DFT results

Q: What does r2SCAN+rVV10 give for Hf0.5Zr0.5O2:Sr (Pca2₁, 3.12% cation-site substitution, 1.56% of O sites vacant for charge balance) ((001) film at 0% biaxial strain, one quasi-random Zr16Hf15SrO63 cell, single domain, axis 1 the long one and 3 along the polarization as counted from fluorite) (remark: not checked against measurements)?
A: The stiffness tensor element c11 is 375 GPa, the stiffness tensor element c22 is 377 GPa, the stiffness tensor element c33 is 373 GPa, the stiffness tensor element c23 is 123 GPa, the stiffness tensor element c13 is 114 GPa and the stiffness tensor element c12 is 145 GPa.

Task: estimate the LDA result for wurtzite AlN with Si on 6.25% of the cation sites and compensating vacancies on 2.08% of the cation sites ((0001) film at +2% biaxial strain, one quasi-random Al44Si3N48 cell, single domain) (remark: not checked against measurements).
Answer: stiffness tensor element c11 350 GPa, stiffness tensor element c12 111 GPa, stiffness tensor element c13 107 GPa, stiffness tensor element c33 298 GPa and stiffness tensor element c44 119 GPa

Task: estimate the HSE06 result for polar orthorhombic (Pca21) HfO2 with 75% Zr on the cation sites, the dopants filling adjacent cation planes in turn, normal to the a axis (stress-free, Zr24Hf8O64 cell, single domain, axis 1 the long one and 3 along the polarization as counted from fluorite) (remark: not checked against measurements).
Answer: stiffness tensor element c11 363 GPa, stiffness tensor element c22 410 GPa, stiffness tensor element c33 402 GPa, stiffness tensor element c23 132 GPa, stiffness tensor element c13 103 GPa and stiffness tensor element c12 139 GPa

Q: What does r2SCAN give for wurtzite-type ZnO ((0001) film at -2% biaxial strain, single domain) (remark: not checked against measurements)?
A: The stiffness tensor element c11 is 214 GPa, the stiffness tensor element c12 is 137 GPa, the stiffness tensor element c13 is 123 GPa, the stiffness tensor element c33 is 263 GPa and the stiffness tensor element c44 is 33 GPa.

Q: What does r2SCAN give for HfO2:Cr (Pca2₁, 6.25% cation-site substitution, 1.56% of O sites vacant for charge balance) (stress-free, one quasi-random Hf30Cr2O63 cell, single domain, axis 1 the long one and 3 along the polarization as counted from fluorite) (remark: not checked against measurements)?
A: The stiffness tensor element c11 is 351 GPa, the stiffness tensor element c22 is 399 GPa, the stiffness tensor element c33 is 383 GPa, the stiffness tensor element c23 is 129 GPa, the stiffness tensor element c13 is 101 GPa and the stiffness tensor element c12 is 138 GPa.

Q: What does r2SCAN give for w-ZnO with Li at 8.33% of the metal sites and charge-balancing vacancies at 4.17% of the O sites (stress-free, one quasi-random Zn44Li4O46 cell, single domain) (remark: not checked against measurements)?
A: The stiffness tensor element c11 is 176 GPa, the stiffness tensor element c12 is 105 GPa, the stiffness tensor element c13 is 93 GPa, the stiffness tensor element c33 is 186 GPa and the stiffness tensor element c44 is 33 GPa.

Task: estimate the r2SCAN result for ZrO2 in the polar orthorhombic Pca2_1 structure with La replacing 12.5% and Ge replacing 6.25% of the cations, charge-balanced by vacancies on 3.12% of the O sites (stress-free, one quasi-random Zr26La4Ge2O62 cell, single domain, axis 1 the long one and 3 along the polarization as counted from fluorite) (remark: not checked against measurements; the polar phase is strongly distorted; a more distorted form of the stress-free polar phase is lower).
Answer: stiffness tensor element c11 231 GPa, stiffness tensor element c22 326 GPa, stiffness tensor element c33 326 GPa, stiffness tensor element c23 120 GPa, stiffness tensor element c13 85 GPa and stiffness tensor element c12 106 GPa

Q: What does LDA give for ZrO2:Er (Pca2₁, 6.25% cation-site substitution, 1.56% of O sites vacant for charge balance) ((111) film at +2% biaxial strain, one quasi-random Zr30Er2O63 cell, single domain, axis 1 the long one and 3 along the polarization as counted from fluorite) (remark: not checked against measurements)?
A: The stiffness tensor element c11 is 328 GPa, the stiffness tensor element c22 is 373 GPa, the stiffness tensor element c33 is 370 GPa, the stiffness tensor element c23 is 122 GPa, the stiffness tensor element c13 is 104 GPa and the stiffness tensor element c12 is 129 GPa.

Task: estimate the HSE06 result for wurtzite AlN with In on 4.17% of the cation sites and Lu on 4.17% of the cation sites (stress-free, one quasi-random Al44In2Lu2N48 cell, single domain) (remark: not checked against measurements).
Answer: stiffness tensor element c11 375 GPa, stiffness tensor element c12 140 GPa, stiffness tensor element c13 113 GPa, stiffness tensor element c33 348 GPa and stiffness tensor element c44 113 GPa

Task: estimate the r2SCAN+rVV10 result for wz-AlN:Zn,Si with 16.7% Zn and 16.7% Si as percentages of all cation sites ((0001) film at 0% biaxial strain, one quasi-random Al32Zn8Si8N48 cell, single domain) (remark: not checked against measurements).
Answer: stiffness tensor element c11 386 GPa, stiffness tensor element c12 137 GPa, stiffness tensor element c13 107 GPa, stiffness tensor element c33 389 GPa and stiffness tensor element c44 110 GPa

Q: What does r2SCAN give for polar orthorhombic (Pca21) ZrO2 with Y on 12.5% of the cation sites and Nb on 12.5% of the cation sites (stress-free, one quasi-random Zr24Y4Nb4O64 cell, single domain, axis 1 the long one and 3 along the polarization as counted from fluorite) (remark: not checked against measurements)?
A: The stiffness tensor element c11 is 277 GPa, the stiffness tensor element c22 is 353 GPa, the stiffness tensor element c33 is 349 GPa, the stiffness tensor element c23 is 111 GPa, the stiffness tensor element c13 is 74 GPa and the stiffness tensor element c12 is 99 GPa.

Q: What does PBEsol give for wz-GaN:Mg,Ti with 4.17% Mg and 4.17% Ti as percentages of all cation sites (stress-free, one quasi-random Ga44Mg2Ti2N48 cell, single domain) (remark: not checked against measurements)?
A: The stiffness tensor element c11 is 328 GPa, the stiffness tensor element c12 is 128 GPa, the stiffness tensor element c13 is 97 GPa, the stiffness tensor element c33 is 354 GPa and the stiffness tensor element c44 is 86 GPa.

Task: estimate the LDA result for HfO2:Ca (Pca2₁, 3.12% cation-site substitution, 1.56% of O sites vacant for charge balance) ((001) film at 0% biaxial strain, one quasi-random Hf31CaO63 cell, single domain, axis 1 the long one and 3 along the polarization as counted from fluorite) (remark: not checked against measurements).
Answer: stiffness tensor element c11 412 GPa, stiffness tensor element c22 401 GPa, stiffness tensor element c33 395 GPa, stiffness tensor element c23 137 GPa, stiffness tensor element c13 135 GPa and stiffness tensor element c12 168 GPa

Q: What does PBEsol give for yttrium-doped wurtzite GaN (4.17% of cation sites) (stress-free, one quasi-random Ga46Y2N48 cell, single domain) (remark: not checked against measurements)?
A: The stiffness tensor element c11 is 323 GPa, the stiffness tensor element c12 is 127 GPa, the stiffness tensor element c13 is 99 GPa, the stiffness tensor element c33 is 347 GPa and the stiffness tensor element c44 is 85 GPa.

Q: What does PBEsol give for ZrO2:Ca (Pca2₁, 3.12% cation-site substitution, 1.56% of O sites vacant for charge balance) ((111) film at -1% biaxial strain, one quasi-random Zr31CaO63 cell, single domain, axis 1 the long one and 3 along the polarization as counted from fluorite) (remark: not checked against measurements)?
A: The stiffness tensor element c11 is 372 GPa, the stiffness tensor element c22 is 368 GPa, the stiffness tensor element c33 is 360 GPa, the stiffness tensor element c23 is 127 GPa, the stiffness tensor element c13 is 124 GPa and the stiffness tensor element c12 is 156 GPa.

Task: estimate the PBEsol result for magnesium-doped wurtzite ZnO (66.7% of cation sites) ((0001) film at -2% biaxial strain, one quasi-random Mg32Zn16O48 cell, single domain) (remark: not checked against measurements).
Answer: stiffness tensor element c11 202 GPa, stiffness tensor element c12 116 GPa, stiffness tensor element c13 99 GPa, stiffness tensor element c33 204 GPa and stiffness tensor element c44 40 GPa